Computed values

Crystal & Symmetry & System & Functional & Remark & Result \\
\hline
amorphous Si3N4 with 4.3 NH2 and 4.3 NH per nm² & - & reaction Ru(tmm)(CO)3 → Ru(tmm)(CO)2* + CO (Ru(tmm)(CO)3 = tricarbonyl(trimethylenemethane)ruthenium) at a full inhibitor layer of 1,2,4-triazole (bound by triazole + NH2* → C2H2N3* + NH3; 3.4 per nm²), less one molecule per cell,, 1.16 nm² cell, gas at 10 Pa & transition-state theory on r²SCAN+rVV10 & not checked against measurements; its edge-sharing tetrahedra may be unusually reactive; one patch of a glass that a learned potential made; the slab has a lower form; with estimated vibrations & log10 A (s⁻¹), reaction from the adsorbed state, 250 °C 13.5; log10 of the rate constant from the adsorbed state in s⁻¹ at 250 °C -6.0 \\
HfO2 & Pca21 & vacancy of O next to a vacancy of O, in its lowest form at each charge & hybrid DFT (HSE06) & not checked against measurements & dE_f/dε_∥ ((001) biaxial strain, tension positive, charge state -4, E$_{F}$ = E$_{VBM}$) -15 meV/%; slope of defect formation energy vs. tensile strain, uniaxial stress along [100], charge -4, Fermi level at the valence band edge 117 meV/% \\
Cl impurity in the coherent twin boundary (Σ3 [1$\bar{1}$0](111) symmetric tilt) of FCC Ir & - & substituting for Ir, 5.21 solute atoms per nm² & DFT (r2SCAN) & the solute changed the boundary's structure & minimum Cl-Ir internuclear distance 2.26 angstrom; QTAIM (Bader) atomic charge of the Cl solute -0.32 e; change in grain boundary normal expansion with respect to the clean boundary 0.42 angstrom \\
Cl/Ge(001)-(2×1) & - & reaction P(SiH3)3(g) + Cl* → P(SiH3)2* + SiH3Cl(g) (exchange with a surface group; the two bonds swap partners) at a surface Ge atom, 2.56 nm² cell & transition-state theory on RPBE//r²SCAN+rVV10 & not checked against measurements & lg(r/s⁻¹) per free surface site, gas → TS, 1 Torr, 300 °C -21.4; lg(r/s⁻¹) per free surface site, gas → TS, 1 Torr, 400 °C -18.4; lg(r/s⁻¹) per free surface site, gas → TS, 1 Torr, 500 °C -16.1 \\